Computed values

Te3SeO8 (space group C2) by MACE-MPA-0 (machine-learned potential) (remark: doubtful: the cell and its end members may not have kept one structure) -> mixing energy relative to TeO2 and SeO2 in the P41212 structure -3.753 meV per atom